Calculations on the etch step (*Ge)GeH2F + HF(g) → *GeH + GeH2F2(g) (HF breaking the last Ge-Ge back bond) on slab of Ge(111) whose top-layer atoms are each capped with one H (cell area 1.25 nm²) with HSE06-D3(BJ)//r2SCAN+rVV10 (remark: r2SCAN+rVV10 missed its lab check on barriers) yield a ΔE‡ relative to the adsorbed reactants of 1.93 eV, an energy of the transition state with respect to the infinitely separated reactants of 1.55 eV and a reverse activation barrier with respect to the adsorbed final state of 1.56 eV. With RPBE//r2SCAN+rVV10, we obtain for the reaction O-H* + Co(MeCp)2 → O-Co(MeCp)* + MeCpH (first ligand exchange) on α-cristobalite SiO₂(101) with 4.9 Q3 silanols (single Si-OH) per nm² (1.63 nm² supercell) (remark: r2SCAN+rVV10 missed its lab check on barriers; a spin crossing wasn't calculated) a forward reaction barrier from the adsorbed state of 1.19 eV, an E_TS − E(separated reactants) of 1.41 eV and a reverse barrier height with respect to an intermediate of 0.02 eV.